compound  symmetry  system  functional  result
ordered Sn0.125Si0.375Ge0.5  Pm  -  HSE06  computed energy gap between occupied and unoccupied states 0.166 eV
GeSb2S2Te2  R3m  Cl substituting for Te (6-fold site), 12.5% Cl  rVV10  unit-cell edge length a 4.117 Å; unit-cell parameter c 40.17 Å; average distance from the impurity site to the 6 nearest atoms 3.177 Å; volume change per atom -0.749 %